{"formula": "AsSe2", "sg": "C2, No. 5", "xc": "DFT-r2SCAN", "phonon frequency ω of the strongest Raman-active mode with ω > 50 cm⁻¹ [1/cm]": 107, "scattering efficiency S of the strongest band at Raman shifts above 50 cm⁻¹ [10⁻⁹ per cm and steradian]": 5626.0, "Raman efficiency summed over all non-longitudinal modes above 50 cm⁻¹ [10⁻⁹ per cm and steradian]": 37267.3, "area of the most intense Raman band as a percentage of the total spectral area [%]": 15, "ω_max(Γ) without LO-TO splitting [1/cm]": 282}